Calculated properties

Al in Fm-3m, under a constant hydrostatic pressure of 8 GPa, in shear on (111) along [11-2], other stresses relaxed, stress and strain counted from the hydrostatic state; r²SCAN (remark: not checked against measurements; approximate; only a few wavevectors were tested); critical true stress σc (phonon instability occurs first): 5.09 GPa; critical engineering shear strain γc for the first lattice instability: 15.7 %
WSi2 in I4/mmm, C11b structure, [001] tension at a constant hydrostatic pressure of 8 GPa, other stress components relaxed, stress and strain relative to the hydrostatic state; r²SCAN (remark: not checked against measurements; approximate; only a few wavevectors were tested); critical true stress σc (phonon instability occurs first): 38.0 GPa; critical engineering tensile strain εc for the first lattice instability: 9.7 %
Ru in P63/mmc, uniaxial strain εzz, z ⊥ (10-10), εxx = εyy = εxy = 0; r²SCAN (remark: not checked against measurements; approximate; only a few wavevectors were tested); critical true stress σc (phonon instability occurs first): 45.4 GPa; critical engineering tensile strain εc for the first lattice instability: 13.3 %